First-principles data

Calculations on the (110) face of BiTaO₄ (bismuth tantalate) (I4₁/amd, #141) (slab thickness = 8.0 Å) with revPBE (remark: doubtful: it includes the strain energy of another functional's geometry) yield a surface energy of 0.50 J/m².

With DFT-PBE, we obtain for the (010) AsCoRh surface (Pnma, #62) (slab thickness = 3.8 Å) a surface energy of 1.41 J/m².

Calculations on the (100) C₆Ti₅W surface (C2/m, #12) (slab thickness = 6.4 Å) with SevenNet-0 (machine-learned potential) yield a surface energy of 2.04 J/m².

Calculations on the (11-20) surface of AgHF2 (R-3m) (3.7 Å film) with DFT-PBEsol yield a surface energy of 0.17 J/m².

Calculations on the (110) L21 AgAuZn₂ surface (slab thickness = 6.6 Å) with WC (remark: doubtful: it includes the strain energy of another functional's geometry) yield a surface energy of 0.96 J/m².

With CHGNet 0.3.0 (machine-learned potential), we obtain for the (11-20) surface of PbSb2O6 (P-31m) (10.8 Å film) a surface energy of 0.74 J/m².

With PBE+D3(BJ), we obtain for the (110) surface of zinc-blende GaAs (F-43m) (6.1 Å film) (remark: doubtful: it includes the strain energy of another functional's geometry) a surface energy of 0.84 J/m². When it is measured, the surface energy is 0.73 J/m² (single crystal, (110) face, indentation bend fracture).

With PET-OMat-S (machine-learned potential), we obtain for the (010) ordered Ta₀.₅Nb₀.₅N surface (Pmc2₁, #26) (slab thickness = 5.7 Å) a surface energy of 1.55 J/m².

With WC, we obtain for the (100) CuLiO₂ surface (C2/m, #12) (slab thickness = 5.0 Å) a surface energy of 0.44 J/m².

With r2SCAN+SOC, we obtain for the (100) N₅Sc₄Y surface (C2/m, #12) (slab thickness = 18.8 Å) (remark: doubtful: it includes the strain energy of another functional's geometry) a surface energy of 3.09 J/m².

Calculations on the (110) C₂Hf₅N₃ surface (I4/mmm, #139) (slab thickness = 4.5 Å) with DFT-PBE (remark: doubtful: it includes the strain energy of another functional's geometry) yield a surface energy of 1.83 J/m².

Calculations on the (100) D022 titanium trialuminide surface (slab thickness = 11.5 Å) with MACE-MPA-0 (machine-learned potential) yield a surface energy of 1.76 J/m².

Calculations on the (001) surface of Ta2VC3 (Immm) (14.0 Å film) with DFT-r2SCAN (remark: doubtful: it includes the strain energy of another functional's geometry) yield a surface energy of 3.61 J/m².

With r2SCAN+D3(BJ), we obtain for the (110) PtSnZr surface (F4̄3m, #216) (slab thickness = 6.8 Å) (remark: doubtful: it includes the strain energy of another functional's geometry) a surface energy of 2.19 J/m².

Calculations on the (112̄0) ordered AlP₀.₅Sb₀.₅ surface (R3m, #160) (slab thickness = 8.2 Å) with PET-MAD-S 1.6+D3(BJ) (machine-learned potential) yield a surface energy of 0.77 J/m².

Calculations on the (110) N₄NbTi₃ surface (P4/mmm, #123) (slab thickness = 4.3 Å) with DFT-PBEsol (remark: doubtful: it includes the strain energy of another functional's geometry) yield a surface energy of 1.63 J/m².